tetragonal Zr3GeO8 (No. 121) was studied in DD-r2SCANH, where its calculated maximum gap around the Fermi energy equals 6.483 eV and its calculated occupied-unoccupied gap equals 6.483 eV.

Within mBJ, a neutral O interstitial in MgCd2S2Te (P3m1) (24-atom cell) is found to have a calculated maximum gap around the Fermi energy of 1.706 eV and a calculated occupied-unoccupied gap of 1.706 eV.

Within PBEsol, a neutral missing La atom in tetragonal LaN2 (No. 139) (supercell of 24 atoms, under lanthanum-rich conditions) is found to have an E_f of 4.86 eV.

Within PBEsol, tetragonal Cu2NiFe(110) surface (No. 99) (thickness t = 3.5 Å) is found to have a net magnetic moment μ of 0.91 μB per atom.

A neutral missing Al atom (site 1 of 4) in trigonal Al8LaMg3 (No. 143) (36-site supercell, all Δμ = 0 relative to the elemental phases) was studied in OFR2 (remark: doubtful: it includes the strain energy of another functional's geometry), where its E_f equals 0.62 eV.

hexagonal ZnTi3N(10-10) surface (No. 194) (thickness t = 9.8 Å) was studied in r2SCAN, where its vacuum work function equals 4.38 eV.

Within PBEsol, rhombohedral AlGaS3 (No. 161) is found to have a ΔEf of -0.85 eV atom⁻¹.

A nanosheet of rhombohedral Mn3RhTe8 (No. 166) (number of layers: 2) was studied in LDA, where its DOS near EF (about ±0.2 eV) equals 0.563 states/eV per atom, its spin polarization near the Fermi level equals -15.56 % and its largest on-site spin moment equals 2.846 Bohr magnetons.

Within HISS, a nanosheet of monoclinic MoNb2Se6 (No. 12) (number of layers: 2) is found to have a vacuum work function of 5.58 eV.

Within TM, W-site Mn in hexagonal Al5W (No. 182) (1 out of 6) is found to have a DOS near EF (about ±0.4 eV) of 0.221 states/eV per atom.

rhombohedral AlZnBa2 (No. 160) was studied in PET-MAD-S 1.6 (machine-learned potential), where its ΔEf equals -0.21 eV atom⁻¹.

Within r2SCAN+SOC, Al-site Sn (site 1 of 3) in orthorhombic Al4Pt3IrCa2 (No. 21) (1 out of 12) is found to have a DOS near EF (about ±0.4 eV) of 0.379 states/eV per atom.

Within PBEsol+DMFT, hexagonal NiPtCo4(11-20) surface (No. 191) (thickness t = 6.0 Å) is found to have a largest screened d-shell local moment in the paramagnetic phase of 1.457 Bohr magnetons, a maximum instantaneous local moment of a d shell of 1.837 Bohr magnetons and a quasiparticle mass enhancement of 3.702.

Within r2SCAN+rVV10, orthorhombic CrW5Mo3 (No. 44) is found to have a DOS near EF (about ±0.4 eV) of 0.517 states/eV per atom and a mixing energy relative to Mo8Cr and W8Cr in the I4/mmm structure of -3.061 meV per atom.

A nanosheet of monoclinic ReOF2 (No. 12) (number of layers: 2) was studied in r2SCAN (remark: doubtful), where its vacuum work function equals 7.15 eV.

Within HSE06+D3(BJ), a nanosheet of hexagonal vanadium diselenide (No. 194) (number of layers: 4) is found to have a calculated bandgap of 0.00 eV.

tetragonal BiMg8(100) surface (No. 139) (thickness t = 19.4 Å) was studied in WC (remark: doubtful: it includes the strain energy of another functional's geometry), where its E_surf equals 0.83 J/m2.

Within HSE06, rhombohedral CuLa2Si(11-20) surface (No. 160) (thickness t = 8.4 Å) is found to have a calculated bandgap of 0.00 eV.

A neutral missing Zr atom in trigonal ZrHf2C3 (No. 164) (36-site supercell) was studied in SCAN, where its DOS near EF (about ±0.4 eV) equals 0.284 states/eV per atom.

Within PBEsol, TaW (P4/nmm) is found to have a DOS near EF (about ±0.4 eV) of 0.697 states/eV per atom.

The (100) surface of HfPtPd2 (I4/mmm) (7.9 Å film) was studied in r2SCAN, where its calculated bandgap equals 0.00 eV.

Within r2SCAN, hexagonal CoTiSi (No. 189) is found to have a DOS near EF (about ±0.4 eV) of 0.626 states/eV per atom.

Cl substituting for Te (site 3 of 4) in BeZn3Te4 (P3m1) (1 in 16) was studied in HSE06, where its calculated maximum gap around the Fermi energy equals 1.442 eV and its calculated occupied-unoccupied gap equals 0.000 eV.

Within MS0, a neutral Au vacancy (next to 6 Au, 2 Ga and 4 Y) in Y3Au7Ga4 (P-1) (28-atom cell, from the pure elements) (remark: doubtful: it includes the strain energy of another functional's geometry) is found to have an E_f of 1.40 eV.

A slab cut parallel to the (110) plane of Sn4Zn2Sr3 (thickness ≈ 9 Å, indices referred to the ordered cell) was studied in mBEEF, where its DOS near EF (about ±0.2 eV) equals 0.485 states/eV per atom.

Li2YBiTe4 (P2/m) was studied in HSE06, where its calculated maximum gap around the Fermi energy equals 1.808 eV and its calculated occupied-unoccupied gap equals 1.808 eV.

Within SOGGA, the (110) surface of NbW2Mo (Fm-3m) (9.0 Å film) (remark: doubtful: it includes the strain energy of another functional's geometry) is found to have an E_surf of 3.39 J/m2.

Within mBEEF, tetragonal In2CuPd3(101) surface (No. 123) (thickness t = 9.2 Å) is found to have a DOS near EF (about ±0.2 eV) of 0.414 states/eV per atom.

orthorhombic In6Rh5(001) surface (No. 71) (thickness t = 6.8 Å) was studied in PBEsol, where its vacuum work function equals 4.57 eV.

A neutral missing K atom (site 2 of 2) in trigonal Ta2ZrK3O9 (No. 164) (45-site supercell, all Δμ = 0 relative to the elemental phases) was studied in SOGGA11 (remark: doubtful: it includes the strain energy of another functional's geometry), where its E_f equals 2.96 eV.

rhombohedral Sn3Ni2 (No. 167) was studied in BLYP (remark: doubtful: it includes the strain energy of another functional's geometry), where its ΔEf equals 0.01 eV atom⁻¹.

Within BLYP, monoclinic Au8Pd4Ca (No. 12) is found to have a DOS near EF (about ±0.4 eV) of 0.370 states/eV per atom.